crystal, symmetry, theory, remark, result, measured
Ga2AlN3, Cc, MS2, doubtful: it includes the strain energy of another functional's geometry, relative energy vs. Imm2 ordering -0.551 meV atom⁻¹, -
fcc Ir, No. 225, DFT-PBEsol, -, "near-Fermi-level density of states (DOS, window half-width ≈ 0.2 eV) 0.895 states/eV per atom; average band velocity magnitude at EF 8.041 10⁵ m/s; VRH shear modulus G 241.5 GPa; VRH-averaged elastic modulus E 600.9 GPa; elastic constant C11 649.6 GPa; elastic constant C12 262.4 GPa", "shear modulus = 220.6 GPa, Young's modulus = 515 GPa (fcc), C11 = 609 GPa, C12 = 242 GPa (single crystal, 300 K)"